Pt2S3Se (P21/m), sheet, 2 layers by r2SCAN+D3(BJ) -> energy of cleavage 0.42 J m⁻²
Sc2CuGa2 (C2/m) by HSE06 -> DOS within ~0.2 eV of EF 0.372 states/eV per atom
YBa2S3, (010) surface slab, roughly 13 angstroms thick, using the ordered phase's crystallographic axes, outermost sulfur atoms replaced by tellurium by rev-vdW-DF2 -> calculated energy band gap 0.00 eV
CoNbGe2 (P4/nmm), (100) surface, 9.2 Å film by HSE06 (remark: doubtful: it includes the strain energy of another functional's geometry) -> surface formation energy 2.07 J m⁻²